Compound  Space group  System  Theory  γ_surf [J m-2]
monoclinic Y8FeGa2 intermetallic  C2/m  (110) slab, slab thickness = 9.5 Å  PBEsol  1.07